## α-Ga2O3 (R-3c), interstitial Si, charge +4, no free-carrier scattering, 1e20 defects/cm³, 300 K, relaxation-time approximation
PBEsol (partly with r2SCAN force constants) + T-matrix and Boltzmann transport results
remark: the same calculation in r2SCAN missed its lab check on dopants that give free carriers; the defect's scattering is probably a little low
frequency below which phonons contribute 50% of κL: 2.1 THz
phonon mean free path ℓ at which the normalised accumulated κ is 50%: 61 nm

## OH-terminated α-quartz SiO2(0001) (9.7 geminal silanols/nm²), etch step (*O)SiF3 + HF(g) + HF(g) → *OH + HF(g) + SiF4(g) (HF breaking the last Si-O back bond, with a second HF as the proton's relay; once the site has reacted with 1 HF), simulation cell with a 1.44 nm² cross-section parallel to the surface
r2SCAN+rVV10 results
remark: not checked against measurements
co-adsorption energy of both molecules before reaction (negative if bound): -1.18 eV